1. HfPt3Se5Te3 (space group P3m1), S_Te (site 2 of 3), site fraction 1/9: r2SCAN+D3(BJ) density of states within about 0.4 eV of the Fermi level 0.265 states/eV per atom
2. (11-20)-oriented ZrTa2SiC4 surface (space group P3m1), 8.4 Å thin film: HISS+SOC (remark: doubtful: this k-mesh is coarse for a metal) work function 3.48 eV
3. Ti5Ru6Zn (space group C2/m), Mn_Ti (site 2 of 3), site fraction 1/10: PBEsol lattice constant a 7.415 Å, lattice constant b 12.78 Å, lattice constant c 4.285 Å, mean distance from the doped site to its 14 nearest neighbours 2.773 Å, change in volume per atom -0.911 %
4. (11-20)-oriented InAl4P3Sb2 surface (space group R3m), 4.1 Å thin film: SOGGA calculated smallest direct gap 1.868 eV
5. Na5AgAs2S8 (space group Pm): PET-OMAD-S (machine-learned potential) highest zone-centre vibration of the computed cell 420.3 cm⁻¹, energy of mixing from Ag3AsS4 and Na3AsS4 in the Pmn21 structure 6.786 meV/atom
6. ZrIn6 (space group Fm-3m), neutral He_i, simulation box of 28 atoms: HSE06 density of states within about 0.4 eV of the Fermi level 0.456 states/eV per atom
7. Cd2SeTe (space group Cm), Zn substituting for Cd (site 3 of 4), 1 in 16: HSE12s calculated widest gap near the Fermi level 1.402 eV, calculated gap between filled and empty levels 1.402 eV
8. wolframite-type MgMoO4: PBEsol energy of formation -2.34 eV per atom [observed: MgMoO4 (C2/m): formation enthalpy = -329.9 kcal/mol, or -2.384 eV/atom (298 K)]
9. BaAuGa2, (11-20) film, about 9 Å thick (on the ordered crystal's own axes), with In for the outermost Ga: PBEsol work function 3.56 eV
10. BaLa2Se3 (space group P-3m1), S_Se (next to 3 Ba and 3 La), site fraction 1/12: PBEsol substitution energy -0.26 eV
11. MgFeIr2 (space group Fm-3m), neutral Vac_Fe, 32-atom cell, μ_i = μ_i(pure element): HSE06 (remark: doubtful: it includes the strain energy of another functional's geometry) defect formation energy 4.66 eV
12. Sc4IrCo2 (space group R-3m), neutral Co_Ir, 28-atom cell, μ_i = μ_i(pure element): MACE-MPA-0 (machine-learned potential) defect formation energy 1.48 eV
13. Pt2Ni (space group I4/mmm), (001) surface, 22.0 Å film: HSEsol work function 5.77 eV
14. (001)-oriented Au2Cu surface (space group I4/mmm), 16.5 Å thin film: HSE06 (remark: doubtful: it includes the strain energy of another functional's geometry) surface energy 0.75 J/m²
15. PbRu2O6 (space group P-31m): r2SCAN lattice constant a 5.266 Å, lattice constant c 4.991 Å
16. LaC8 (space group P6/mmm), (10-11) surface, 12.7 Å film: PBEsol density of states within about 0.2 eV of the Fermi level 0.178 states/eV per atom
17. (11-20)-oriented Sr2MgZn surface (space group R3m), 4.7 Å thin film: PBEsol work function 2.81 eV
18. TiMo3S5Se3 (space group Cm), N_Se (site 2 of 3), site fraction 1/6: LDA density of states within about 0.4 eV of the Fermi level 0.389 states/eV per atom
19. In5Ga2AlN8 (space group P3m1), As_N (site 2 of 8), site fraction 1/24: r2SCAN lattice constant a 3.422 Å, lattice constant c 22.48 Å, mean distance from the doped site to its 4 nearest neighbours 2.477 Å, change in volume per atom 2.787 %
20. Y3Au4Si4 (space group Immm): LDA density of states within about 0.4 eV of the Fermi level 0.381 states/eV per atom
21. ScNbC2 (space group P63/mmc), (11-20) surface, 6.4 Å film: HSE03 (remark: doubtful: it includes the strain energy of another functional's geometry) surface energy 2.65 J/m²
22. Hf3NbCN2 (space group Imm2), neutral Vac_Nb, simulation box of 35 atoms: r2SCAN mean outward shift of the defect site's first shell of neighbours 0.103 Å, largest shift of a host atom 0.129 Å
23. TaNbGe (space group Pnma), In_Ge, site fraction 1/8: r2SCAN density of states within about 0.4 eV of the Fermi level 0.355 states/eV per atom
24. Hf3Cu4Si4 (space group C2/m), As_Si (3-fold site), site fraction 1/12: r2SCAN substitution energy 0.41 eV